| formula | case | method | remark | ²⁹Si isotropic hyperfine coupling constant [MHz] | axial spin-dipolar term b of the ²⁹Si A-tensor (A∥ = a_iso + 2b) [MHz] |
|---|---|---|---|---|---|
| elemental silicon | vacancy–F complex (V_Si–F_i), charge -1, spin 1, about C3v symmetry, nucleus: Si with 3 Si at 2.33 to 2.36 Å, with the most spin, mean of 3 alike | DD-PBE0 on HSE06 geometries | the isotropic part lacks core polarization | -213 | -17.6 |
| 4H-carborundum | Fe-for-Si substitution, 4H polytype, charge +1, spin 3/2, on the hexagonal site of Si, about C3v symmetry, nucleus: Si with 4 C at 1.88 to 1.89 Å, 3.08 Å from the atom with the most spin, mean of 3 alike | PBEsol on HSE06 geometries | the ground state is unsure; not a gapped ground state in this method; the isotropic part lacks core polarization | -1.53 | -1.00 |